tetragonal Nb4O5 (I4/m)
functional: DFT-PBEsol
average DOS within approximately ±0.2 eV of the Fermi level: 0.317 states/eV per atom

BaCu2P2 (P4/nmm), +3% biaxial strain in the (001) plane, other dimensions held
functional: DFT-r2SCAN
average DOS within approximately ±0.2 eV of the Fermi level: 0.409 states/eV per atom
average in-plane normal stress (+ tensile, − compressive): 5.078 GPa

tetragonal Bi4Hf5 (I4/m), +0.8% equibiaxial strain in (001)
functional: r²SCAN+rVV10
average DOS within approximately ±0.2 eV of the Fermi level: 0.888 states/eV per atom

tetragonal InPt3 (I4/mmm), +1.6% [110] uniaxial strain
functional: DFT-HSE06
average DOS within approximately ±0.2 eV of the Fermi level: 0.531 states/eV per atom
mean magnitude of the group velocity on the Fermi surface: 5.090 10⁵ m/s
strain energy Es: 0.980 meV per atom
uniaxial tensile stress (negative in compression): 1.059 GPa

Co3Si (Fm-3m), on the lattice of Ru3Si
functional: DFT-r2SCAN
average DOS within approximately ±0.2 eV of the Fermi level: 0.840 states/eV per atom
mean magnitude of the group velocity on the Fermi surface: 3.188 10⁵ m/s
electron spin polarization in an energy window around EF: -62.79 %
largest single-site spin moment (m_max): 2.104 Bohr magnetons

tetragonal AlGaInP3 (I4mm)
functional: SCAN
average DOS within approximately ±0.2 eV of the Fermi level: 0.262 states/eV per atom

HgMnH6 (C2/m)
functional: SCAN+rVV10
average DOS within approximately ±0.2 eV of the Fermi level: 0.096 states/eV per atom
electron spin polarization in an energy window around EF: -10.09 %
largest single-site spin moment (m_max): 3.088 Bohr magnetons

cubic AlCoRuZr (F-43m)
functional: DFT-r2SCAN
average DOS within approximately ±0.2 eV of the Fermi level: 0.082 states/eV per atom
GH: 107.3 GPa
VRH Young's modulus: 271.6 GPa
elastic stiffness constant C11: 348.6 GPa
elastic stiffness constant C12: 115.7 GPa
elastic stiffness constant C44: 101.5 GPa

MnRh2Ga (I4/mmm)
functional: DFT-PBEsol
average DOS within approximately ±0.2 eV of the Fermi level: 0.641 states/eV per atom
mean magnitude of the group velocity on the Fermi surface: 2.191 10⁵ m/s
electron spin polarization in an energy window around EF: 86.29 %
largest single-site spin moment (m_max): 3.375 Bohr magnetons

cubic GaCoNiV (F-43m), lattice parameters set to VIrCoGa values
functional: DFT-PBEsol
average DOS within approximately ±0.2 eV of the Fermi level: 1.236 states/eV per atom
mean magnitude of the group velocity on the Fermi surface: 1.663 10⁵ m/s
electron spin polarization in an energy window around EF: -30.09 %
largest single-site spin moment (m_max): 0.729 Bohr magnetons

Ga5PAs4 (R-3m), on the lattice of In5PAs4
functional: DFT-r2SCAN
average DOS within approximately ±0.2 eV of the Fermi level: 0.498 states/eV per atom

BaCoZn3 (Pm-3m)
functional: DFT-PBEsol
average DOS within approximately ±0.2 eV of the Fermi level: 0.505 states/eV per atom

rhombohedral Pt4GeSe5 (R-3m)
functional: SOGGA
remark: doubtful
average DOS within approximately ±0.2 eV of the Fermi level: 0.460 states/eV per atom

monoclinic PtSnZrTe6 (Cm), lattice parameters set to TiSnPtTe6 values
functional: DFT-PBEsol
average DOS within approximately ±0.2 eV of the Fermi level: 0.371 states/eV per atom

rhombohedral Cr2WV2 (R-3m)
functional: DFT-HSE06
average DOS within approximately ±0.2 eV of the Fermi level: 0.416 states/eV per atom

tetragonal Au3RhHf2 (P4mm)
functional: DFT (LDA)
average DOS within approximately ±0.2 eV of the Fermi level: 0.463 states/eV per atom